ωB97M-V//ωB97X-D3(BJ) run on intermediate of the gas-phase abstraction RhCl3 + GeH3 → RhCl2 + GeH3Cl, doublet, with both the old and the new bonds (remark: not checked against measurements; a ground state's spin is unsure) finished: ΔH_298 with respect to the isolated reactants = -260.7 kJ mol⁻¹
r²SCAN ΔSCF on r²SCAN+rVV10 geometries run on hydroxylated anatase TiO2(001) slab with 4.7 terminally bound OH per nm² of surface, O atom (bonded to H and C; donating an H bond to O) of intact adsorbed EtCOOH, coverage 0.78 per nm² (remark: the real surface's full reconstruction is left out) finished: binding energy Eb of the oxygen 1s level with respect to the vacuum level of the surface without adsorbates (calibrated to one measured line) = 538.48 eV, EB(O 1s) − EB(substrate O 1s) = 2.83 eV, ΔBE_initial(O 1s) vs. substrate peak = 0.92 eV, final-state contribution to the O 1s core-level shift relative to the substrate peak = 1.91 eV
HSE run on 4H-silicon carbide, (N_{C}–S_{C}) defect complex, in its lowest form at each charge (remark: the pair may not be bound; its two charges lie on unlike sites or axes; not checked against measurements) finished: Fermi level above EV at which the stable charge state changes between +2 and +1, for a hydrostatic volume change of -1.5% = 2.040 eV, Fermi level above EV at which the stable charge state changes between +2 and +1, for a hydrostatic volume change of +1.5% = 1.980 eV, (+2/+1) charge transition level above the VBM at -2% biaxial strain in the (001) plane = 2.079 eV, (+2/+1) charge transition level above the VBM at +2% biaxial strain in the (001) plane = 1.502 eV, CTL (+2/+1) from the valence band edge at -1% strain, [100] uniaxial loading, most favourable orientation = 1.941 eV, CTL (+2/+1) from the valence band edge at +1% strain, [100] uniaxial loading, most favourable orientation = 1.883 eV
RPBE on rescaled rev-vdW-DF2 geometries run on outward diffusion of N at the Ru(10-11) surface, the most weakly bound atom of an adsorbed layer of 4.5 N atoms/nm² (3 per cell), with the others left on the surface, from its most stable site up to 2.15 Å deep to that on the surface (remark: not checked against measurements) finished: overall electronic energy barrier (w/o ZPVE) = 0.00 eV